Simulation summary

Ti4Sr3RaO12 (space group P4/mmm) | DFT (r2SCAN) | electron mass (in the ab plane): 0.69 m_e | electron mass (along c): 0.81 m_e
Al5IrLa (space group P4/mmm) | DFT (r2SCAN) | energy of formation: -0.62 eV per atom
Rb2Co3S4 (space group Ibam) | r2SCAN shifted to the HSE06 gap | onset of direct absorption at 1 per μm: 2.82 eV | computed onset above band gap: 0.21 eV | onset of direct absorption at 10 per μm: 2.82 eV | direct absorption at 589 nm: 0.00 per μm | efficiency of an ideal solar cell 0.5 μm thick by direct absorption: 6.2 %
C20H18F4N2NiO6 (space group P-1) | r2SCAN+rVV10 | electrons per atom (filled shells, C 2p): 2.6 | band centre from the valence band top (filled shells, C 2p): -5.54 eV | electrons per atom (filled shells, O 2p): 4.6 | band centre from the valence band top (filled shells, O 2p): -4.04 eV | electrons per atom (filled shells, F 2p): 5.2 | band centre from the valence band top (filled shells, F 2p): -6.67 eV